First-principles data

Crystal & Symmetry & System & experiment & Theory & Remark & Formation energy [eV per atom] \\
\hline
tetragonal hafnium niobium tin oxide (HfNb2SnO8) & P-4m2 & - & - & DFT-PBE & - & -2.5 \\
monoclinic indium lithium oxide (In3Li5O4) & P2 & - & - & SevenNet-l3i5 (machine-learned potential) & - & -1.3 \\
tetragonal yttrium nickel borocarbide & I4/mmm & - & - & PET-OMat-S (machine-learned potential) & - & -0.5 \\
BiSbSe2 & P3m1 & - & - & vdW-DF-cx & doubtful: it includes the strain energy of another functional's geometry & -0.3 \\
In4TeSe2S & R3m & - & - & PET-OMat-S+D3(BJ) (machine-learned potential) & - & -0.4 \\
rhombohedral indium gallium aluminum phosphide (In2GaAlP4) & R3m & - & - & DFT-PBEsol & - & -0.3 \\
tetragonal Ca-Hg-Sn compound CaHgSn2 & P4/mmm & - & - & optB88-vdW & - & -0.6 \\
tetragonal Zn3Cu2O4Cl2 & I4/mmm & - & - & SevenNet-l3i5 (machine-learned potential) & doubtful: it includes the strain energy of another functional's geometry & -0.6 \\
SiIn & I-4m2 & - & - & WC & - & 0.4 \\
Bi2Te2S & R3m & - & - & DFT (LDA) & doubtful: it includes the strain energy of another functional's geometry & -0.3 \\
orthorhombic Fe-Pt-Pd compound Fe2PtPd & Pmmm & - & - & DFT-r2SCAN & doubtful: it includes the strain energy of another functional's geometry & -0.2 \\
tetragonal germanium(IV) sulfide & P4_2/nmc & - & GeS2 (phase not stated): formation enthalpy -0.4332 eV/atom (298 K) & PBE+D3(BJ) & - & -0.4 \\
tetragonal lead titanium niobium oxide (PbTi2NbO6) & P4/mmm & - & - & DFT-r2SCAN & - & -2.3 \\
trigonal InGa5As3Sb3 & P3m1 & - & - & DFT (LDA) & - & -0.2 \\
hexagonal tungsten molybdenum nitride (WMoN2) & P-6m2 & - & - & PET-OMat-S (machine-learned potential) & - & -0.4 \\
orthorhombic hafnium molybdenum silicide (HfMoSi4) & Cmme & - & - & PET-OMAD-S (machine-learned potential) & - & -0.5 \\
rhombohedral cobalt nickel germanide (CoNi3Ge4) & R3 & - & - & MACE-MPA-0 (machine-learned potential) & - & -0.2 \\
orthorhombic Ti2V2Si3Pd & Pmmm & - & - & r2SCAN+rVV10 & doubtful: it includes the strain energy of another functional's geometry & -0.5 \\
In2AuSb3 & P-3m1 & - & - & DFT-PBE & - & 0.0 \\
cubic cadmium pyroantimonate & Fd-3m & - & - & DFT-PBE & - & -1.3 \\
monoclinic ZrSnS2Se2 & Pm & - & - & SCAN & doubtful: it includes the strain energy of another functional's geometry & -1.0 \\
rhombohedral Li2HgSi2O6 & R-3 & - & - & MACE-MPA-0 (machine-learned potential) & - & -2.0 \\
tetragonal magnesium lead phosphide (Mg2PbP2) & P-4m2 & - & - & PET-MAD-S 1.6 (machine-learned potential) & - & -0.3 \\
HgMnTe2 & P-4m2 & - & - & DFT-PBE & not the ground state & -0.1 \\
hexagonal tungsten tin sulfide (WSnS4) & P-6m2 & - & - & LAK & doubtful: it includes the strain energy of another functional's geometry & -0.4 \\
In2Al2As2SbP & P1 & P1 order with 56% unlike pairs & - & MACE-MPA-0 (machine-learned potential) & - & -0.3 \\
monoclinic In4PAs3 & Pm & - & - & TPSS & - & -0.2 \\
orthorhombic strontium palladium gold germanide (Sr2PdAu3Ge4) & Ibam & ordering with Ibam symmetry, 50% of pairs unlike & - & DFT-r2SCAN & - & -0.6 \\
WMoS3Se & P3m1 & - & - & DFT (LDA) & doubtful: it includes the strain energy of another functional's geometry & -1.0 \\
hexagonal Ir-Co compound IrCo7 & P-6m2 & - & - & DFT-PBE & doubtful: it includes the strain energy of another functional's geometry & 0.1 \\
tetragonal copper silver iodide (CuAgI2) & P-4m2 & - & - & SevenNet-0+D3(BJ) (machine-learned potential) & - & -0.4 \\
hexagonal Zn3BiPAs2 & P-6m2 & - & - & PET-MAD-S 1.6 (machine-learned potential) & - & 0.1 \\